HSE06 ΔSCF on r2SCAN+rVV10 geometries run on trimethylsilylated α-cristobalite SiO2(101) (2.4 OSiMe3/nm², 2.4 OH/nm²), surface C atom (bonded to 3 H, and to C of the adsorbate; 1.2 Å below the adsorbate-free surface's top heavy atom) beside reacted tBuCOOH (turned into C6H13O2 (with CH3 from the slab, on Si)), 0.61 nm⁻² coverage (remark: its lab check passed, but had no case like this; one of several forms of this termination; other products may be lower) finished: core-level C 1s binding energy (from the vacuum level of the adsorbate-free surface, calibrated to one measured line) = 289.54 eV